DFT results

Crystal	Space group	Functional	Shear modulus of elasticity [GPa]	Young modulus [GPa]	expt.
GaAsO₃	P6₃22	r²SCAN+rVV10	30	77	-
delafossite AgCoO2	R-3m	r²SCAN+U	59	160	-
majindeite (Mg₂Mo₃O₈)	-	r²SCAN+rVV10	84	219	-
Bi₂MgO₆	P3̄1m	r2SCAN meta-GGA	51	133	-
Zr₂NbCo₄Ge₂Si₂	Immm	r2SCAN meta-GGA	115	283	-
Th₄TiN₅	Pmmn	r2SCAN meta-GGA	101	258	-
Tl2SiO5	C2/c	r2SCAN meta-GGA	39	106	-
Cu₂ZnO₂	P3₁21	r2SCAN meta-GGA	25	69	-
Ca2Sm3Pt3	P63/mcm	r2SCAN meta-GGA	24	65	-
CuV₂O₆	P1̄	r²SCAN+U	28	68	-
Ta₃S₂	I4/mmm	r²SCAN+D4	57	138	-
TiO2-II	Pbcn	r²SCAN+rVV10	96	253	TiO2 (rutile, P42/mnm): shear modulus = 112.44 GPa (single crystal, 298 K, Hill average from single-crystal constants, ultrasonic pulse), Young's modulus = 290 GPa